Computed values

We ran RPBE//rev-vdW-DF2 on the reaction Rh(acac)(cod)* → Rh(CH3C(O)CHC(CH2)O)(cod)* + H* on Rh(111) precovered with 5.1 O per nm² (1.57 nm² cell, acac: acetylacetonate, cod: 1,5-cyclooctadiene) (remark: the reactant is unbound in this method, so this means little) and found that its activation barrier relative to the adsorbed reactant is 0.50 eV.